{"formula": "EtSH adsorbed on bare β-Si3N4(0001)", "case": "0.67 intact molecules per nm²", "xc": "HSE06-D3//r²SCAN+rVV10", "remark": "not checked against measurements; the surface is metastable, as it has a lower form; at best metastable, as a reacted form is lower in r2SCAN+rVV10", "adsorption energy (negative if bound) [eV]": -2.07}
{"formula": "H2O on Mo(110)", "xc": "rev-vdW-DF2", "zero-point energy change on adsorption [eV]": 0.07, "net Bader charge on the adsorbate [e]": -0.02, "work function change on adsorption (one adsorbate per 1.12 nm²) [eV]": -0.47, "highest harmonic wavenumber of the adsorbate [cm-1]": 3614}